Computed values

Calculations on Hf3ZrSe8 [P1, no. 1] with r2SCAN yield an electron effective mass m* of 0.74 m₀.
Calculations on a neutral palladium-site vacancy (VPd) in YPd2Zn4 [P4_2/mnm, no. 136] (28-atom cell, from the pure elements) with r2SCAN yield a defect formation energy of 1.77 eV.
Calculations on a (100) film of BaCuGe3 (about 9 Å thick (on the ordered crystal's own axes), with Au for the outermost Cu) with optPBE-vdW yield a work function Φ of 3.79 eV.
Calculations on beta-Sr2SiO4 [P21/c] with LDA yield a theoretical largest gap near EF of 4.478 eV and a theoretical gap between the highest occupied and lowest unoccupied levels of 4.478 eV.